Calculated properties

Calculations on wurtzite GaN with Ca on 33.3% of the cation sites and Nb on 16.7% of the cation sites (stress-free, one quasi-random Ga24Ca16Nb8N48 cell) with r2SCAN+rVV10 yield a d_mean(Ca), bond length of 2.300 angstrom.